DFT results

H_O in low-density a-InGaZnO₄ (5.24 g/cm³), H attached to both Zn (1.73 Å) and In (1.90 Å), 2.63 Å from the closest O, charge state q = +1 by DFT (r2SCAN) (remark: a learned potential made the glass; this method's wavenumbers just missed their lab check) => highest harmonic vibrational frequency of H 1323 cm⁻¹, Bader charge of the hydrogen atom -0.43 e
indium zinc oxide (amorphous, 5 In per 1 Zn), In atom (neighbours O at 2.08, 2.11, 2.12, 2.22 and 2.24 Å; nearest metal In at 3.27 Å; 4.89 Å from the defect) at an O vacancy (charge +1; the missing O was bonded to 3 In and 1 Zn; nearest metals In at 1.7 Å, Zn at 2.4 Å, In at 2.7 Å, In at 2.9 Å and In at 2.9 Å) by HSE06 on r²SCAN geometries (remark: not checked against measurements; a learned potential made the glass; it may ionize in a larger cell; this method's Ga and In couplings were 30 to 70% too small in two measured radicals; the isotropic part lacks core polarization; this form is never the stable one in HSE06) => A_iso(¹¹⁵In) 200 MHz, ¹¹⁵In hyperfine coupling tensor principal component (smallest in magnitude) 196 MHz, second-strongest principal hyperfine coupling to the indium-115 nucleus 197 MHz, largest-magnitude eigenvalue of the In-115 hyperfine matrix 207 MHz
clean Cu(111), methanethiol adsorbed, 10 Pa gas pressure, 0.88 nm² cell by transition-state theory on rev-vdW-DF2//r²SCAN+rVV10 (remark: this method missed its lab check on desorption) => common logarithm of the fraction of sites occupied by the intact molecule at equilibrium at 250 °C, disregarding reactions -5.8
clean Mo(110), reaction Mo(cht)(CO)3 → Mo(cht)(CO)2* + CO* (Mo(cht)(CO)3 = tricarbonyl(cycloheptatriene)molybdenum) at a full inhibitor layer of aniline (bound by aniline → C6H6N* + ½ H2; 2.6 per nm²), 10 Pa gas pressure, 1.54 nm² cell by transition-state theory on rev-vdW-DF2//r²SCAN+rVV10 (remark: not checked against measurements; a higher saddle may lie on the way; from a constrained structure, not a true saddle; its electronic state is in doubt; with estimated vibrations) => Arrhenius activation energy for reaction from the adsorbed state (250 °C) 1.86 eV, log10(k/s⁻¹) from the adsorbed state at 250 °C -8.2
amorphous Si₃N₄ film surface with NH₂ and NH site densities of 4.3 and 4.3 nm⁻², respectively, reaction [C2H3O2]* + Ti(NMe2)4 → NMe2* + [C2H3O2]Ti(NMe2)3 (Ti(NMe2)4 = tetrakis(dimethylamido)titanium) at a full inhibitor layer of acetic acid (bound by AcOH + NH2* → C2H3O2* + NH3; 4.3 per nm²), 10 Pa gas pressure, 1.16 nm² cell by transition-state theory on rev-vdW-DF2//r²SCAN+rVV10 (remark: not checked against measurements; its edge-sharing tetrahedra may be unusually reactive; one patch of a glass that a learned potential made; the slab has a lower form; with estimated vibrations) => log10(k/s⁻¹) from the adsorbed state at 250 °C -19.1
Hf(OMe)4 adsorbed on hydroxylated monoclinic HfO2(-111), with 2.3 terminal OH and 2.3 bridging OH per nm², coverage 0.76 per nm², intact by r²SCAN+rVV10 (remark: a bond of the surface opens) => shortest bond length between an Hf atom of the adsorbate and an O atom of the surface 2.06 Å, shortest bond length between an O atom of the adsorbate and an Hf atom of the surface 2.12 Å, shortest O-H···O hydrogen bond length, from surface H to acceptor O 1.68 Å, largest adsorption-induced change in Hf-O bond length 0.256 Å, largest adsorption-induced change in C-O bond length 0.031 Å
O_i defect in amorphous In-Ga-Zn oxide, cation ratio In:Ga:Zn = 2:3:1, peroxide site, bond lengths at q = 0: O–In 2.10 and 2.13 Å on one end, O–Ga 1.91 Å and O–In 2.33 Å on the other by HISS (remark: a learned potential made the glass; not checked against measurements, and a related check on crystals missed; a single hole may be bound too weakly; one site in one model; a lower form of another sort isn't counted) => (-/0) level's depth below the conduction band minimum 0.68 eV, (2-/-) level's depth below the conduction band minimum 2.02 eV, (-/0) level relative to the valence band maximum 3.03 eV, (2-/-) level relative to the valence band maximum 1.69 eV
gas-phase dissociative ionization e⁻ + P(tBu)Cl2 → PCl2 + tBu⁺ + 2 e⁻ by ωB97M-V//ωB97X-D3(BJ) (remark: not checked against measurements) => 0 K thermochemical limit for the reaction 9.40 eV
Hf3Au2Al (Fd-3m), r2SCAN structure by r²SCAN+SOC => vF (Fermi-surface average) 2.10 ×10⁵ m/s
amorphous 3:2:1 indium-gallium-zinc oxide, O atom (neighbours In at 2.13 Å (which has 5 O), Zn at 2.15 Å (4 O), In at 2.17 Å (5 O), In at 2.18 Å (5 O); 2.94 Å from the defect) at an O vacancy holding one H (charge -1; as H on metal; the missing O was bonded to 3 In and 1 Ga; nearest metals Ga at 2.0 Å, In at 2.3 Å, In at 2.3 Å, In at 2.8 Å and Zn at 3.5 Å) by LAK on r²SCAN geometries (remark: such values missed their lab check; a learned potential made the glass; it may ionize in a larger cell; metals trap two of the electrons, and in HSE06 such forms are almost never as stable as charge +1; includes a lasting rearrangement of the glass) => ¹⁷O QCC (C_Q) 2.94 MHz, electric field gradient asymmetry parameter 0.13
single gas-phase pair of neutral Ar and Sb atoms, lowest state found, E(AB) − E(A) − E(B) by scalar-relativistic Hartree-Fock (remark: not checked against measurements) => pair potential V(r) at r = 0.25 Å 9573.7 eV, pair potential V(r) at r = 0.3 Å 6384.6 eV, pair potential V(r) at r = 0.35 Å 4316.0 eV, pair potential V(r) at r = 0.4 Å 3037.0 eV, pair potential V(r) at r = 0.45 Å 2212.3 eV, pair potential V(r) at r = 0.5 Å 1660.0 eV
disordered RuO₂ layer on Ru(0001), with 3.8 OH per nm² (a model of ruthenium's native oxide), reaction O-H* + Hf(NMe2)4 → O-Hf(NMe2)3* + HNMe2 (Hf(NMe2)4 = tetrakis(dimethylamido)hafnium) at a full inhibitor layer of aniline (bound by aniline + OH* → C6H6N* + H2O; 3.8 per nm²), less one molecule per cell,, 10 Pa gas pressure, 1.57 nm² cell by transition-state theory on optB88-vdW//r²SCAN+rVV10 (remark: not checked against measurements; from a constrained structure, not a true saddle; its electronic state is in doubt; one patch of a glass that a learned potential made; the top may be a constrained point on the way into the layer; with estimated vibrations) => log10 of the net rate per site in s⁻¹ at 150 °C, ignoring competing reactions 1.1, log10 of the net rate per site in s⁻¹ at 250 °C, ignoring competing reactions -0.1, log10 of the net rate per site in s⁻¹ at 350 °C, ignoring competing reactions -0.9
Ru(0001), with a quarter layer of O in hcp hollows (2×2) versus amorphous SiO2 with 4.1 OH per nm², initial uptake of tricarbonyl(trimethylenemethane)ruthenium with no inhibitor, precursor partial pressure 10 Pa by transition-state theory on rev-vdW-DF2//r²SCAN+rVV10 (no better than guessing on published processes) (remark: this method missed its lab check on sticking probabilities; first steps on ideal surfaces, not a film's selectivity; one patch of a glass that a learned potential made; the reference surface relaxed to a lower form; the slab has a lower form; this approach missed its lab check on selectivity; uptake on O-covered Ru may be too high) => log10 of the uptake rate on O-covered Ru over that on SiO2 (150 °C) 8.7
wurtzite Al0.75Sc0.25N with Hf on 12.5% of the cation sites and compensating vacancies on 4.17% of the cation sites, stress-free, one quasi-random Al28Sc12Hf6N48 cell by DFT (r2SCAN) (remark: the same calculation in r2SCAN+rVV10 missed its lab check) => electromechanical coupling factor kt² 23.6 %
single gas-phase pair of neutral N and Cr atoms, lowest state found, head-on (180° c.m. scattering), c.m. energies by scalar-relativistic LDA (remark: not checked against measurements) => closest-approach distance at 1000 eV 0.3491 Å, closest-approach distance at 3000 eV 0.2163 Å
bare Cu(100) versus amorphous SiO2 with 4.1 OH per nm², initial uptake of HfCl4 after the inhibitor aniline (100 Pa; a layer with a one-molecule gap in each cell wherever it stays), precursor at 10 Pa by transition-state theory on optB88-vdW//r²SCAN+rVV10 (no better than guessing on published processes) (remark: r2SCAN+rVV10 missed its lab check on sticking probabilities; first steps on ideal surfaces, not a film's selectivity; one patch of a glass that a learned potential made; the limits are for a further step that takes 1 s or no time; the slab has a lower form; this approach missed its lab check on selectivity; uptake on Cu(100) may be too high) => lower bound on the base-10 logarithm of the uptake rate on Cu(100) relative to SiO₂ at 250 °C -7.8, lower bound on the base-10 logarithm of the uptake rate on Cu(100) relative to SiO₂ at 350 °C -9.0, upper bound on log10 of the uptake-rate ratio, Cu(100) to SiO₂, at 250 °C 0.0, upper bound on log10 of the uptake-rate ratio, Cu(100) to SiO₂, at 350 °C 0.1
gaseous PtF2, name: platinum difluoride by r²SCAN-D4//ωB97X-D3(BJ) (remark: not checked against measurements) => first vertical ionization energy 11.44 eV, adiabatic IP 11.38 eV, electron affinity (vertical) 2.72 eV, adiabatic electron affinity 2.91 eV, vertical electron detachment energy of the anion 3.15 eV
hydroxylated (101) surface of α-cristobalite SiO₂, 4.9 OH nm⁻², all single silanols, reaction O-SiH3* + N2H4 → O-SiH2(NHNH2)* + H2 (co-reactant's ligand exchange; following O-H* + SiH3(NiPr2) → O-SiH3* + HNiPr2; the grafted Si is bonded to one O of the surface), lateral cell area of 1.63 nm² by transition-state theory on ωB97M-V//r²SCAN+rVV10 (remark: r2SCAN+rVV10 missed its lab check on barriers; a higher saddle may lie on the way) => log10(k/s⁻¹) from the adsorbed state at 300 °C -0.6, log10(k/s⁻¹) from the adsorbed state at 400 °C 1.2
antipolar o-HfO₂ (Pbca) containing 6.25% La and 6.25% Sc on a cation basis plus compensating V_O on 3.12% of the O sublattice, cell and ions relaxed to zero stress, single Hf₂₈La₂Sc₂O₆₂ SQS cell by DFT (LDA) (remark: not checked against measurements) => calculated band gap (counting any defect levels) 3.54 eV
bare (001)-oriented monoclinic WO₃ surface, ordered monolayer of the alcohol C8H18O (R-OH → RO* + H*, R = octyl, H* on a surface anion), grafting density 1.84 molecules/nm², 1 per simulation cell by rev-vdW-DF2 (remark: protons moved, so the layer isn't quite the equation's product) => number of gauche defects in the chains 0 per cell, average number of bonds formed with the substrate 1 per molecule, O_ads–W_surf bond distance 2.25 Å
O_i defect in amorphous In-Ga-Zn oxide, cation ratio In:Ga:Zn = 3:1:1, where the defect of charge 0 is a peroxide species, first O coordinated to Ga at 1.89 Å and In at 2.23 Å, second to Zn at 2.03 Å and In at 2.24 Å by hybrid DFT (HSE06) (remark: a learned potential made the glass; not checked against measurements, and a related check on crystals missed; a single hole may be bound too weakly; one site in one model) => effective U of the defect -1.28 eV
surface reaction AlFI_ads → AlI_ads + F_ads on NiAl(110), Al/Ni termination by rev-vdW-DF2 (remark: this method missed its lab check) => intrinsic activation energy of the surface step, from the adsorbed reactant 0.76 eV
gas-phase dissociation Sb(iPr)Cl2 → SbCl2 + iPr by ωB97M-V//ωB97X-D3(BJ) (remark: not checked against measurements) => bond dissociation energy at 0 K 2.28 eV
bare ruthenium(0001) versus amorphous Al₂O₃, OH coverage 7.2 nm⁻², initial uptake of RuO4 with no inhibitor, precursor partial pressure 10 Pa by transition-state theory on optB88-vdW//r²SCAN+rVV10 (no better than guessing on published processes) (remark: r2SCAN+rVV10 missed its lab check on sticking probabilities; first steps on ideal surfaces, not a film's selectivity; one patch of a glass that a learned potential made; the limits are for a further step that takes 1 s or no time; the slab has a lower form; this approach missed its lab check on selectivity; uptake on Ru(0001) may be too high) => lower bound on the base-10 logarithm of the uptake rate on Ru(0001) relative to Al₂O₃ at 150 °C 8.9, lower bound on the base-10 logarithm of the uptake rate on Ru(0001) relative to Al₂O₃ at 250 °C 8.0, lower bound on the base-10 logarithm of the uptake rate on Ru(0001) relative to Al₂O₃ at 350 °C 7.3, upper bound on log10 of the uptake-rate ratio, Ru(0001) to Al₂O₃, at 150 °C 14.6, upper bound on log10 of the uptake-rate ratio, Ru(0001) to Al₂O₃, at 250 °C 15.2, upper bound on log10 of the uptake-rate ratio, Ru(0001) to Al₂O₃, at 350 °C 15.6